R-stacked bilayer WSe2 halfway between the AbA BcB and AbA CaC stackings, planes listed from the bottom, A/B/C for anions, doped via symmetric top and back gates, Fermi-Dirac smearing of 300 K, atomic coordinates frozen by rev-vdW-DF2 with spin-orbit coupling (remark: not checked against measurements) => electronic free energy relative to AbA BcB stacking with 3×10¹³ electrons per cm² 16.31 meV per unit cell
bilayer of WSSe (S-W-Se from the bottom) on WSSe (Se-W-S from the bottom) midway between AbA BcB and AbA CaC stacking, planes listed from the bottom, A/B/C for anions, doped via symmetric top and back gates, Fermi-Dirac smearing of 300 K, atomic coordinates frozen by r2SCAN+rVV10 (remark: not checked against measurements) => electronic free energy relative to AbA BcB stacking with 3×10¹³ electrons per cm² 15.17 meV per unit cell
a parallel bilayer of MoS2 midway between AbA BcB and AbA CaC stacking, sites lettered from the bottom, anions in capitals, doped by two symmetric gates, carriers at 300 K, atoms held fixed by rev-vdW-DF2 (remark: not checked against measurements) => electronic free energy relative to AbA BcB stacking with 3×10¹³ electrons per cm² 16.14 meV per unit cell
R-type MoSe2/WSe2 heterobilayer (MoSe2 on top) with AbA CaC stacking, site order bottom to top, uppercase = anion, coherently strained layers, symmetric double-gate doping, T_el = 300 K, fixed ions by LDA (remark: not checked against measurements) => electronic free energy relative to AbA BcB stacking with 3×10¹³ electrons per cm² 0.91 meV per unit cell
parallel bilayer of WS2 on MoS2 midway between AbA BcB and AbA CaC stacking, site order bottom to top, uppercase = anion, coherently strained layers, symmetric double-gate doping, T_el = 300 K, fixed ions by r2SCAN+rVV10 (remark: not checked against measurements) => electronic free energy relative to AbA BcB stacking with 3×10¹³ electrons per cm² 14.19 meV per unit cell
R-stacked bilayer WS2 halfway between the AbA BcB and AbA CaC stackings, planes listed from the bottom, A/B/C for anions, doped via symmetric top and back gates, Fermi-Dirac smearing of 300 K, atomic coordinates frozen by rev-vdW-DF2 with spin-orbit coupling (remark: not checked against measurements) => electronic free energy relative to AbA BcB stacking with 3×10¹³ electrons per cm² 15.23 meV per unit cell